Simulation summary

Rb₂MoI₂Cl₄ in #139 / r2SCAN+U+rVV10 shifted to the HSE06 gap / refractive index at 589 nm (across c): 2.06 / refractive index at 589 nm (along c): 2.19
Ca₄ErO(BO₃)₃ in #8 / HSE06 (remark: 4f levels left out) / calculated band gap: 6.2 eV